Calculated properties

| formula | space group | theory | result |
|---|---|---|---|
| Ag5Ge2Te7 | C2 | r²SCAN+rVV10 | Vzz at the Ge nucleus 4.75 ×10²¹ V/m²; ηQ(Ge) 0.12; Ge quadrupolar coupling magnitude 22.5 MHz; maximum germanium nuclear quadrupole resonance (NQR) frequency 3.75 MHz |
| AgSnTeSe4 | Imma | r²SCAN+rVV10 | electronic density of states at the Fermi level N(EF) 0.37 per eV per atom |
| Ta4CrMn | P4/mmm | r2SCAN | average volume of tantalum atoms by Bader partitioning 16.6 Å³; average volume of chromium atoms by Bader partitioning 13.2 Å³; average volume of manganese atoms by Bader partitioning 14.2 Å³ |
| Ti5Ga2As | Amm2 | r2SCAN | Ti 3d partial density of states at the Fermi level per eV per Ti atom 0.84; Ga 4s partial density of states at the Fermi level per eV per Ga atom 0.003; Ga 4p partial density of states at the Fermi level per eV per Ga atom 0.11; As 4s partial density of states at the Fermi level per eV per As atom 0.002; As 4p partial density of states at the Fermi level per eV per As atom 0.056 |
| Na3Cu3As2 | R-3m | r2SCAN | per-atom electron population of the occupied Cu(3d) states 9.8; Cu 3d-band center vs. VBM (occupied states) -2.71 eV; per-atom electron population of the occupied As(4s) states 1.7; As 4s-band center vs. VBM (occupied states) -10.72 eV; per-atom electron population of the occupied As(4p) states 4.4; As 4p-band center vs. VBM (occupied states) -2.54 eV |
| Sr2Au3In | Fmmm | r2SCAN | resistivity–mean free path product along the worst axis 22.3 ×10⁻¹⁶ Ω m² |
| Mg8InGa2 | P-1 | r2SCAN | R(450 nm) 87 %; R(550 nm) 86 %; R(633 nm) 85 %; R(650 nm) 85 % |
| Nd3Pt7Sb4 | C2/m | r2SCAN | Nd 5d partial density of states at the Fermi level per eV per Nd atom 0.45; Pt 5d partial density of states at the Fermi level per eV per Pt atom 0.35; Sb 5s partial density of states at the Fermi level per eV per Sb atom 0.037; Sb 5p partial density of states at the Fermi level per eV per Sb atom 0.42 |
| C21H13BF2N2S | P-1 | r²SCAN+rVV10 | per-atom electron population of the occupied N(2p) states 3.5; N 2p-band center vs. VBM (occupied states) -5.90 eV; per-atom electron population of the occupied S(3p) states 3.8; S 3p-band center vs. VBM (occupied states) -3.91 eV; per-atom electron population of the occupied F(2p) states 5.5; F 2p-band center vs. VBM (occupied states) -5.12 eV |
| Nb5VIr2 | P-4m2 | r2SCAN | calculated band gap including spin-orbit coupling 0.00 eV |
| CaLa2As2 | P4/mbm | r²SCAN+rVV10 | formation energy -1.46 eV/atom |
| Ba2Pd2Zn | C2/c | r2SCAN | bulk modulus 43 GPa |
| NdY3S6 | P21/m | r²SCAN shifted to the HSE06 gap | RI at 589 nm (vibration direction 3° from a) 2.62; refractive index for 589 nm light polarised parallel to the b-axis 2.65; refractive index (589 nm, nearly ⊥ ab plane) 2.66 |
| L10 silver antimony ditelluride | - | r²SCAN+rVV10 | per-atom electron population of the occupied Ag(4d) states 9.9; centre of gravity of the occupied Ag 4d states with respect to the Fermi energy -4.12 eV; per-atom electron population of the occupied Sb(5s) states 1.8; centre of gravity of the occupied Sb 5s states with respect to the Fermi energy -9.28 eV; per-atom electron population of the occupied Sb(5p) states 2.9; per-atom electron population of the occupied Te(5s) states 1.9 |
| TaCu | Pmmn | r2SCAN | electronic density of states N(EF) with SO coupling 0.45 per eV per atom; cohesive energy Ec including the spin-orbit interaction 5.62 eV/atom |
| LiNiIrF6 | P42nm | r²SCAN+U | average volume of lithium atoms by Bader partitioning 2.9 Å³; average volume of nickel atoms by Bader partitioning 8.8 Å³; average volume of iridium atoms by Bader partitioning 13.9 Å³; average volume of fluorine atoms by Bader partitioning 12.5 Å³ |